Simulation summary

crystal	symmetry	case	functional	result
titanium aluminide	No. 10	shear strain of +4.5% between the [001] and [010] directions	PET-MAD-S 1.6 (machine-learned potential)	ΔE vs. the undeformed cell 7.844 meV/atom; tangential stress 3.471 GPa
CuCsClI	P4/mmm	-	PBE	theoretical lowest direct bandgap 0.466 eV